DFT results

With DFT-r2SCAN, we obtain for NiPd5Ag2 [P2/m] a mass density of 11.10 g/cc, an average nearest-neighbor distance of 2.691 Å, an a of 4.794 Å, a lattice parameter b of 2.795 Å, a unit-cell parameter c of 9.169 Å and a lattice parameter β (conventional cell) of 100.9 °.

With DFT-r2SCAN, we obtain for PtAu₂Zn [I4̄m2, #119] a mass density of 17.02 g/cc, an average nearest-neighbor distance of 2.816 Å, an a of 4.027 Å, a unit-cell parameter c of 7.878 Å and a mean Pt-site bond distance (CN = 12) of 2.827 Å.

With DFT-r2SCAN, we obtain for TaNb₂Au₆In₃ [Cmmm, #65] a mass density of 14.16 g/cc, an average nearest-neighbor distance of 2.900 Å, an a of 4.299 Å, a lattice parameter b of 12.88 Å, a unit-cell parameter c of 8.016 Å and a mean In-site bond distance (CN = 12) of 3.016 Å.

Calculations on CdNbPt₂ [P4/mmm, #123] with DFT-r2SCAN yield a mass density of 14.87 g/cc, an average nearest-neighbor distance of 2.818 Å, an a of 2.880 Å, a unit-cell parameter c of 8.017 Å and a mean Cd-site bond distance (CN = 12) of 2.906 Å.